We ran rev-vdW-DF2 on Ta(CH3)2(NH3)Cl2* + CH3* formation from Ta(CH3)3(NH3)Cl2* on the (10-11) plane of ε-TaN with a terminating N layer (remark: the barrier may be far too high, as the path may not begin at the reactant's lowest pose) and found that its Ta-C distance in the transition state (breaking bond) is 3.29 Å, its magnitude of the transition state's imaginary frequency (rigid slab) is 130 cm-1, its net Bader charge on the adsorbate in the transition state is -0.75 e and its zero-point correction to the forward barrier is -0.06 eV. When the elementary reaction Ta(CH3C(CH2)CH3)Br4* → TaBr4* + CH3C(CH2)CH3* on the Al termination of Al3Ta(110) is calculated with rev-vdW-DF2, the Ta-C distance in the transition state (breaking bond) is 2.41 Å, the magnitude of the transition state's imaginary frequency (rigid slab) is 76 cm-1, the net Bader charge on the adsorbate in the transition state is -1.61 e and the zero-point correction to the forward barrier is 0.06 eV. When the reaction TaCp(CO)2* → TaCp(CO)* + CO* on Si-terminated TaSi2(10-12) is calculated with rev-vdW-DF2 (remark: the barrier may be too low, as DFT didn't follow the whole path), the Ta-C distance in the transition state (breaking bond) is 3.44 Å, the magnitude of the transition state's imaginary frequency (rigid slab) is 87 cm-1, the net Bader charge on the adsorbate in the transition state is 0.06 e and the zero-point correction to the forward barrier is 0.00 eV.